DFT results

amorphous phase of InGaZnO4 (3 K/ps quench), O atom (bonded to 2 In, 1 Ga and 1 Zn; 3.42 Å from the defect) at an O vacancy (charge 0; the missing O was bonded to 1 Ga and 2 Zn; nearest metals Ga at 1.4 Å, Zn at 1.8 Å, Zn at 1.9 Å, Ga at 2.9 Å and Ga at 3.0 Å); LAK on r²SCAN geometries (remark: such values missed their lab check; a learned potential made the glass); oxygen-17 quadrupolar coupling C_Q: 1.59 MHz
amorphous ternary oxide containing indium and gallium in a mole ratio of 1 to 1, O atom (bonded to 2 In and 1 Ga at 1.88 to 2.15 Å), defect-free, melt-quenched sample 2; r²SCAN (remark: such values missed their lab check; a learned potential made the glass); oxygen-17 quadrupolar coupling C_Q: 5.32 MHz; asymmetry parameter of the nuclear quadrupole interaction: 0.56
amorphous InGaZnO_x (In/Ga/Zn molar ratio 3/1/2), O atom (bonded to 3 In and 1 Zn; 2.90 Å from the defect) at interstitial H (charge -1; as a hydroxyl; nearest metals Zn at 2.3 Å, Ga at 2.4 Å, Zn at 2.7 Å, In at 2.8 Å and Ga at 2.8 Å); r²SCAN (remark: such values missed their lab check; a learned potential made the glass; it may ionize in a larger cell; metals trap two of the electrons, and in HSE06 such forms are almost never as stable as charge +1; includes a lasting rearrangement of the glass); oxygen-17 quadrupolar coupling C_Q: 1.66 MHz; asymmetry parameter of the nuclear quadrupole interaction: 0.76
amorphous form of In2O3, O atom (bonded to 4 In; 3.00 Å from the defect) at an O vacancy (charge 0; the missing O was bonded to 3 In; nearest metals In at 1.5 Å, In at 1.8 Å, In at 3.0 Å, In at 3.6 Å and In at 3.7 Å); HSE06 on r²SCAN geometries (remark: such values missed their lab check; a learned potential made the glass); oxygen-17 quadrupolar coupling C_Q: -2.80 MHz
amorphous InGaZnO_x (In/Ga/Zn molar ratio 1/2/1), O atom (bonded to 2 Ga and 1 Zn at 1.81 to 2.02 Å), defect-free, melt-quenched sample 4; r²SCAN with semicore states (remark: such values missed their lab check; a learned potential made the glass); oxygen-17 quadrupolar coupling C_Q: 5.62 MHz
amorphous Ga2O3, O atom (bonded to 3 Ga at 1.85 to 1.89 Å), defect-free, quenched sample 2; r²SCAN with semicore states (remark: such values missed their lab check; a learned potential made the glass); oxygen-17 quadrupolar coupling C_Q: 5.37 MHz
amorphous InGaZnO_x (In/Ga/Zn molar ratio 3/1/1), O atom (bonded to 2 In and 1 Ga; 2.93 Å from the defect) at interstitial H (charge +1; as a hydroxyl; nearest metals In at 2.6 Å, In at 2.6 Å, In at 3.0 Å, Ga at 3.2 Å and In at 3.8 Å); r²SCAN (remark: such values missed their lab check; a learned potential made the glass); oxygen-17 quadrupolar coupling C_Q: 5.91 MHz; asymmetry parameter of the nuclear quadrupole interaction: 0.26
amorphous ternary oxide containing indium and zinc in a mole ratio of 1 to 2, O atom (neighbours Zn at 2.01 Å (which has 4 O), Zn at 2.03 Å (5 O), In at 2.05 Å (4 O), In at 2.25 Å (4 O); 2.44 Å from the defect) at an O vacancy (charge 0; the missing O was bonded to 4 In; nearest metals In at 1.7 Å, In at 1.8 Å, In at 2.5 Å, Zn at 2.9 Å and In at 2.9 Å); r²SCAN (remark: such values missed their lab check; a learned potential made the glass; includes a lasting rearrangement of the glass); oxygen-17 quadrupolar coupling C_Q: 3.54 MHz; asymmetry parameter of the nuclear quadrupole interaction: 0.27